Calculated properties

## FeNi2Zn (#139)
r2SCAN with spin–orbit coupling results
orbital moments (spins along c, Fe): 0.056 μB
orbital moments (spins along a, Fe): 0.049 μB

## LaCoSi (#129)
r2SCAN with spin–orbit coupling results
orbital moments (spins along c, Co): 0.038 μB
orbital moments (spins along [1 −1 0], Co): 0.039 μB